Calculated properties

Task: estimate the RPBE ΔSCF on r2SCAN+rVV10 geometries result for a surface Rh atom (bonded to 9 Rh, and to Mo of the adsorbate; 0.1 Å above the adsorbate-free surface's top heavy atom; one of 3 alike) beside the adsorbed product of the step MoO2Cl* → MoO2* + Cl* (earlier: MoO2Cl2 dissociates at its bond to Cl) on bare Rh(111) (coverage 1.01 per nm²) (remark: its lab check passed, but had no case like this; the product may have lower forms).
Answer: core-level Rh 3d5/2 binding energy (from the Fermi level, calibrated to one measured line) 307.07 eV and core-level Rh 3d5/2 binding-energy shift (relative to the substrate's own line) -0.15 eV